1. β-Ga2O3 [C2/m], Co on Ga's site, charge +1, spin 1/2, on the Ga site with 6 O at a mean 2.00 Å, about Cs symmetry, nucleus: Ga with 4 O at 1.83 to 1.91 Å, 3.4 Å from the atom with the most spin, mean of 2 alike: HSE06 nuclear quadrupole coupling constant (NQCC) of gallium-69 21.5 MHz, η_Q 0.27, spin density integrated over the atom's Voronoi cell 0.001 electrons
2. wurtzite GaN [P63mc], As on N's site next to a vacancy of N, charge 0, spin 1/2, about Cs symmetry, nucleus: Ga with 3 N at 1.94 to 1.99 Å, with the most spin, mean of 2 alike: PBEsol on HSE06 geometries nuclear quadrupole coupling constant (NQCC) of gallium-69 27.5 MHz, spin density integrated over the atom's Voronoi cell 0.153 electrons
3. monoclinic IGZO [No. 10], Li-H pair (Li_Zn–H_i), Ga and Zn ordered in rows, charge +1, spin 1/2, about C1 symmetry, nucleus: Ga with 5 O at 1.85 to 2.11 Å, 1.97 Å from the atom with the most spin: DD-PBE0 on HSE06 geometries nuclear quadrupole coupling constant (NQCC) of gallium-69 24.0 MHz, spin density integrated over the atom's Voronoi cell -0.010 electrons